Calculated properties

compound; symmetry; case; theory; remark; result
HgZn2S2Se; P3m1; Au on the Hg site (AuHg), on 1 of 4 sublattice sites; TASK; doubtful: the moment doesn't fit the electron count, so bands are partly filled on this k-mesh; "net spin moment of the cell 0.776 μB; largest spin moment on one atom 0.194 μB"
AlSb; -; Fe on the Al site (FeAl), on 1 of 27 sublattice sites; r²SCAN+rVV10; -; "net spin moment of the cell 5 μB; largest spin moment on one atom 3.620 μB"
Sn2S3Se; C2; Sb on the S site (SbS) (site 2 of 2), on 1 of 18 sublattice sites; optB88-vdW; doubtful: it relaxed to a cell whose proportions differ from the given one's by over 8%; "net spin moment of the cell 1 μB; largest spin moment on one atom 0.592 μB"
AgCd2GaS4; Pmn2_1; Pb on the Ga site (PbGa), on 1 of 4 sublattice sites; optB86b-vdW; -; "net spin moment of the cell 0.924 μB; largest spin moment on one atom 0.119 μB"
Sr2HfCoO6; I4/mmm; N on the O site (NO), on 1 of 18 sublattice sites; DFT-HSE06; -; "net spin moment of the cell 4 μB; largest spin moment on one atom 0.985 μB"
In3N2P; P1; Ge on the N site (GeN) (site 3 of 4), on 1 of 8 sublattice sites; DFT-r2SCAN; doubtful; "net spin moment of the cell 0.216 μB; largest spin moment on one atom 0.092 μB"
NaH3PNO3; P6_3; Cd on the Na site (CdNa), on 1 of 6 sublattice sites; DFT (LDA); -; "net spin moment of the cell 0.986 μB; largest spin moment on one atom 0.352 μB"
WMo3S4Te4; Cm; neutral Te-site vacancy (VTe) (site 1 of 4), 24 atoms per supercell; r²SCAN+rVV10; doubtful; "net spin moment of the cell 0.125 μB; largest spin moment on one atom 0.111 μB"
BiSeO; I4/mmm; N on the O site (NO), on 1 of 10 sublattice sites; optB88-vdW; doubtful; "net spin moment of the cell 0.007 μB; largest spin moment on one atom 0.001 μB"
YLuO3; Cm; N on the O site (NO) (site 7 of 9), on 1 of 18 sublattice sites; r²SCAN+D3(BJ)-ATM; -; "net spin moment of the cell 1 μB; largest spin moment on one atom 0.668 μB"
Li3SbNi2O6; C2/m; neutral Li-on-Ni antisite (LiNi), 36 atoms per supercell; DFT-PBEsol; -; "net spin moment of the cell 9 μB; largest spin moment on one atom 1.480 μB"
Ru2Ge3; P-4c2; Ti substituting for Ru (site 1 of 3), 1 in 16; DSH; doubtful: the moment doesn't fit the electron count, so bands are partly filled on this k-mesh; "net spin moment of the cell 1.5 μB; largest spin moment on one atom 0.625 μB"
LiH2N; -; Ni on the Li site (NiLi) in a sheet, x_Ni = 8.33%; PBEsol+SOC; -; "net spin moment of the cell 0.994 μB; largest spin moment on one atom 0.905 μB; largest orbital moment on one atom, in size 0.235 μB"
ZrCrB; P4/nmm; neutral Zr-site vacancy (VZr), 24 atoms per supercell; HSE03; doubtful; net spin moment of the cell 1.854 μB
LaLuO3; Pnma; Hf substituting for Lu, 1 in 8; DFT-r2SCAN; -; "net spin moment of the cell 1 μB; largest spin moment on one atom 0.205 μB"
BaMgSiS4; P2_1/m; Al on the Mg site (AlMg), on 1 of 4 sublattice sites; r²SCAN+SOC; -; "net spin moment of the cell 0.998 μB; largest spin moment on one atom 0.234 μB; largest orbital moment on one atom, in size 0.000 μB"
Ca2LaTaN4; Pmn2_1; Si on the N site (SiN) (site 3 of 3), on 1 of 16 sublattice sites; DFT-r2SCAN; -; "net spin moment of the cell 1 μB; largest spin moment on one atom 0.288 μB"
Y3NbO7; C222_1; neutral Nb-site vacancy (VNb), 44 atoms per supercell; SOGGA11; doubtful; "net spin moment of the cell 0.996 μB; largest spin moment on one atom 0.768 μB"
Fe4Al3Ge; P4/mmm; -; DFT-HSE06; doubtful; net spin moment of the cell 7.296 μB
InSbO3; -; Ge substituting for In in a sheet, 1 in 6; DFT-PBEsol; -; "net spin moment of the cell 1 μB; largest spin moment on one atom 0.268 μB"
Li2ThTl2S4; C2/m; Bi on the S site (BiS) (next to 1 Li), on 1 of 16 sublattice sites; DFT-PBEsol; doubtful: the moment doesn't fit the electron count, so bands are partly filled on this k-mesh; "net spin moment of the cell 0.560 μB; largest spin moment on one atom 0.153 μB"
MgCdTe2; Pmn2_1; neutral Mg-site vacancy (VMg), 32 atoms per supercell; DFT-PBEsol; doubtful; "net spin moment of the cell 0.270 μB; largest spin moment on one atom 0.039 μB"
Al4PAs3; P-4m2; Si on the P site (SiP), on 1 of 4 sublattice sites; DFT (LDA); doubtful; "net spin moment of the cell 0.226 μB; largest spin moment on one atom 0.091 μB"
Cs2NbSBr5; I4mm; neutral Br-on-S antisite (BrS), 36 atoms per supercell; PBEsol+SOC; -; "net spin moment of the cell 0.966 μB; largest spin moment on one atom 0.638 μB; largest orbital moment on one atom, in size 0.245 μB"